First-principles data

We ran r2SCAN+U on Cs2CaVF6 in Fm-3m, No. 225 and found that its formation enthalpy is -3.40 eV per atom.
When La2In2I in P63/mmc, No. 194 is calculated with PBE, the formation enthalpy is -0.75 eV per atom.
We ran r2SCAN on UCr2B6 in Immm, No. 71 and found that its formation enthalpy is -0.56 eV per atom.
When Ca2MgTl in Fm-3m, No. 225 is calculated with r2SCAN, the formation enthalpy is -0.33 eV per atom.
We ran r2SCAN on Cs2AgSb in Cmcm, No. 63 (NSP calculation) and found that its formation enthalpy is -0.51 eV per atom.
We ran r2SCAN on V2WOs in Fm-3m and found that its formation enthalpy is -0.30 eV per atom.
We ran r2SCAN+rVV10 on Eu2NiO4 in I4/mmm, No. 139 and found that its formation enthalpy is -2.65 eV per atom.
When RbSiF5 in I-4 is calculated with HSE06, the formation enthalpy is -3.23 eV per atom.